DFT results

[PET-OMat-S (machine-learned potential)] GdMn2Ge2 [I4/mmm]: volume = 16.9 Å³ per atom